{"formula": "In3Ga3Al2N8", "sg": "Cm", "case": "+3% biaxial strain in the (100) plane", "xc": "PBE", "cell volume per atom [Å3/atom]": 13.6}
{"formula": "ordered Hf₀.₄Zr₀.₆N", "sg": "R3̄m", "xc": "PBE", "cell volume per atom [Å3/atom]": 12.0}
{"formula": "ordered Sc₀.₈In₀.₂N", "sg": "Immm", "xc": "MACE-MPA-0+D3(BJ) (machine-learned potential)", "cell volume per atom [Å3/atom]": 11.4}
{"formula": "AlW3", "sg": "Fm-3m", "xc": "SevenNet-0 (machine-learned potential)", "cell volume per atom [Å3/atom]": 15.7}
{"formula": "Ag₃Cu₃Bi₂", "sg": "Pmm2", "xc": "PBE", "cell volume per atom [Å3/atom]": 19.2}
{"formula": "ZnSnO₂", "sg": "P4mm", "xc": "PBE+D3(BJ)", "remark": "doubtful", "cell volume per atom [Å3/atom]": 16.7}
{"formula": "ordered Si₀.₅Sn₀.₅", "sg": "Imm2", "case": "+2% uniaxial strain along [100]", "xc": "PET-OMat-S (machine-learned potential)", "cell volume per atom [Å3/atom]": 28.1}
{"formula": "Ta₂NbSi₆", "sg": "C222", "case": "at 2.5 GPa", "xc": "SevenNet-l3i5 (machine-learned potential)", "cell volume per atom [Å3/atom]": 14.5}